Computed values

Calculations on NaHfSeS (space group R-3m) with r²SCAN+rVV10, from the optical spectrum yield an intraband plasma frequency of 4.09 eV. With r²SCAN+rVV10, from the optical spectrum, we obtain for hexagonal BaKGe6 (space group P-6m2) (wavelength: 633, thickness: 10) an intraband plasma frequency of 5.73 eV. Calculations on tetragonal SnAlCu2Li4 (space group P-4m2) with r²SCAN, from the optical spectrum yield an intraband plasma frequency of 6.70 eV. With r²SCAN, from the optical spectrum, we obtain for tetragonal NbSiTe (space group P4/nmm) an intraband plasma frequency of 3.54 eV. Calculations on tetragonal Sn2CuLi5 (space group I-42d) with r²SCAN, from the optical spectrum yield an intraband plasma frequency of 5.27 eV. With PBEsol, from the optical spectrum, we obtain for tetragonal Nb2KO5 (space group I41/amd) (wavelength: 633, thickness: 10) an intraband plasma frequency of 3.18 eV. Calculations on trigonal Lu4NH4 (space group P3m1) with r²SCAN+rVV10, from the optical spectrum yield an intraband plasma frequency of 2.73 eV. Calculations on cubic NbO (niobium monoxide) (space group Pm-3m) with r²SCAN, from the optical spectrum yield an intraband plasma frequency of 5.38 eV.